MgTi2In2 in P4/mbm was studied in r2SCAN, where its A^U equals 2.8. Within r2SCAN, V2MoAl in P42/mmc is found to have an A^U of 0.88. Within r2SCAN, tetragonal MnGa5 in I4/mcm is found to have an A^U of 0.21. tetragonal Sr2Cu4GeSb3 in P-4m2 was studied in r2SCAN, where its A^U equals 0.43. tetragonal Hf2TiNbO in P4/mmm was studied in r2SCAN, where its A^U equals 0.79. rhombohedral Cu3Se2 in R32 was studied in r2SCAN, where its A^U equals 0.76. Within r2SCAN, tetragonal Pd3Pt2Au in P4/mmm is found to have an A^U of 1.3. orthorhombic La2MnIr2 in Immm was studied in r2SCAN, where its A^U equals 1.2. Within r2SCAN, cubic Ba2TaNbO6 in Fm-3m is found to have an A^U of 0.06. Within r2SCAN, cubic Ca6Ga2NF in Fm-3m is found to have an A^U of 1.0. tetragonal Sc2Ru5GaSi2 in P4/mbm was studied in r2SCAN, where its A^U equals 0.96. tetragonal ZrNbMn2 in P4/mmm was studied in r2SCAN, where its A^U equals 0.06. Within r2SCAN, hexagonal Zr6MnSe2 in P-62m is found to have an A^U of 0.24. hexagonal Hf4ZnAlC2 in P-6m2 was studied in r2SCAN, where its A^U equals 0.23. monoclinic Ca2PtSn in P21/m was studied in r2SCAN, where its A^U equals 3.3. Within r2SCAN, tetragonal PdPt5 in P4/mmm is found to have an A^U of 0.40. Within r2SCAN, Ti4Mn3Ga in P4/mmm is found to have an A^U of 0.10. PdPt7 in Fm-3m was studied in r2SCAN, where its A^U equals 0.22. Within r2SCAN, tetragonal HfVRh4Zn2 in P4/mmm is found to have an A^U of 1.2. tetragonal Ba2Zn3Ga4Sn in P-4m2 was studied in r2SCAN, where its A^U equals 0.10. monoclinic La6PtP2Se3 in C2/m was studied in r²SCAN+rVV10, where its A^U equals 0.65. tetragonal LaFeRuP2 in I-4m2 was studied in r2SCAN, where its A^U equals 1.6. Within r2SCAN, tetragonal Sr2PdPt4Si3 in P-4m2 is found to have an A^U of 0.95. Within r²SCAN+U, trigonal MgMnAsO6 in P-31c is found to have an A^U of 0.70. monoclinic Ba2Sn2Ge in C2/m was studied in r2SCAN, where its A^U equals 5.8. Within r2SCAN, rhombohedral Ca3Mg7Al2 in R-3m is found to have an A^U of 1.8. trigonal PdRhTeO6 in P-31c was studied in r2SCAN, where its A^U equals 1.5. Within r²SCAN+rVV10, trigonal La3N2 in P-3m1 is found to have an A^U of 8.2.